Computed values

We ran DFT-PBEsol on CaSrSn2O6 [Amm2] and found that its cell volume per atom is 13.3 Å3/atom.
When GeSi7 [Pmm2] (strained +3% in shear between [100] and [010]) is calculated with GFN1-xTB (tight binding), the lowest zone-centre optic mode frequency (negative when imaginary) is 92.38 1/cm.
When InAlN2 [P3m1] is calculated with DFT-PBE, the conduction-band effective mass is 0.16 m0.
We ran DFT-PBEsol on Ti2MnIr [P4/mmm] (remark: doubtful) and found that its average DOS within approximately ±0.2 eV of the Fermi level is 0.212 states/eV per atom.
When SiGeO4 [Cmmm] is calculated with SevenNet-0 (machine-learned potential), the cell volume per atom is 8.9 Å3/atom.
We ran rev-vdW-DF2 on W2Mo2SeTe7 [P3m1] (-1% isotropic strain within the (0001) plane) (remark: doubtful) and found that its directionally averaged hole effective mass (harmonic mean) is 1.677 m0.
When Sc3Ga2N5 [C2/m] (-2.25% biaxial strain in the (001) plane, other dimensions held) is calculated with MACE-MPA-0+D3(BJ) (machine-learned potential), the strain energy Es is 18.79 meV atom⁻¹ and the avg. in-plane stress (+ = tension) is -13.55 GPa.
When InAl3O6 [Cm] is calculated with DFT-r2SCAN (remark: doubtful: it includes the strain energy of another functional's geometry), the formation energy is -2.83 eV atom⁻¹.
When TaNb2VC2 [Cm] is calculated with DFT-PBE, the formation energy is -0.53 eV atom⁻¹.
When α-alane (AlH3) (-0.8% isotropic strain within the (0001) plane) is calculated with DFT-r2SCAN, the strain energy Es is 0.365 meV atom⁻¹ and the avg. in-plane stress (+ = tension) is -0.571 GPa.
We ran DFT-PBE on MgHgZn2O4 [P3m1] and found that its lowest zone-centre optic mode frequency (negative when imaginary) is 26.59 1/cm.
We ran DFT-PBEsol on InGaB2N4 [Amm2] and found that its mass density is 5.917 g cm⁻³, its mean nearest-neighbour distance is 1.724 Å, its unit-cell edge length a is 2.868 Å, its length of lattice vector b is 5.780 Å, its lattice constant c is 8.875 Å and its avg. NN distance at the In site (4 neighbors) is 2.056 Å.